DFT results

Formula; Space group; Case; Theory; Remark; Result; expt.
Mg2CdGeS4; Cm; +2% biaxial strain in the (001) plane; r2SCAN+rVV10; -; mean atomic volume 19.4 Å³/atom; -
Fe2Co2Cu5Au3; Cm; -; DFT-PBEsol; -; E_f 0.12 eV atom⁻¹; -
MgB4; Pnma, no. 62; (100)-plane biaxial strain: +1.2%; hybrid DFT (HSE06); -; calculated bandgap energy 0.68 eV; -
AgCd2AlSe4; P1, no. 1; -; PET-OMat-S (machine-learned potential); -; mean atomic volume 27.7 Å³/atom; -
SrY2S4; P2/m, no. 10; -; HSE12s; -; calculated bandgap energy 2.56 eV; SrY2S4 (orthorhombic, Pnma): band gap = 3.1 eV
ZrGaMg2; I4/mmm, no. 139; -; DFT (r2SCAN); -; mean atomic volume 20.4 Å³/atom; -
CSe; P213; -; HSE06+D3; doubtful: two programs disagree under rev-vdW-DF2; mean atomic volume 36.7 Å³/atom; -
rock-salt InSe; -; P = 1.5 GPa; SG4; -; B0 68 GPa; InSe (rock-salt, Fm-3m): bulk modulus = 51.2 GPa (high-pressure phase, extrapolated to zero pressure, powder XRD)
CoRuAl; I4mm, no. 107; -; DFT-PBEsol; -; mean atomic volume 12.4 Å³/atom; -
CaSc2Pt3; P4/mmm, no. 123; -; DFT-PBEsol; -; E_f -1.10 eV atom⁻¹; -
PuCl3; P6_3/m, no. 176; -; DFT-PBEsol; -; E_f -2.03 eV atom⁻¹; formation enthalpy = -230 kcal/mol (hexagonal)
La2Se2HF; P-6m2; -; PET-MAD-S 1.6+D3(BJ) (machine-learned potential); -; E_f -2.58 eV atom⁻¹; -